{"formula": "Zr₂Pt₂PbSi", "sg": "#160", "xc": "PET-OMat-S (machine-learned potential)", "B_0 [GPa]": 133}
{"formula": "CsZnBiBr6", "sg": "P312", "xc": "r2SCAN+D3(BJ)", "cell volume per atom [A^3/atom]": 39}
{"formula": "In₂SbAlP₃As", "sg": "#6", "xc": "HSEsol", "calculated band gap [eV]": 0.0}
{"formula": "Au₃As", "sg": "#221", "xc": "hybrid DFT (HSE06)", "calculated band gap [eV]": 1.2}